crystal & space group & method & result \\
\hline
SrRu(BO$_3$)$_2$ & No. 148 & r2SCAN & density of states effective mass for electrons 10 m_e; conduction-band effective DOS at 300 K 8e+20 cm^-3; energy distance to the next-lowest conduction band with the same spin orientation 0.01 eV; valence-band hole effective mass 5.7 m_e; m$_h$* (DOS) 6.3 m_e; N$_V$ (300 K) 4e+20 cm^-3 \\
Hf$_3$Ni$_3$Sb$_4$ & No. 220 & r2SCAN & density of states effective mass for electrons 0.72 m_e; conduction-band effective DOS at 300 K 1.5e+19 cm^-3; energy of the next conduction band above the lowest one 0.00 eV; valence-band hole effective mass 2.0 m_e; m$_h$* (DOS) 11 m_e; N$_V$ (300 K) 9e+20 cm^-3 \\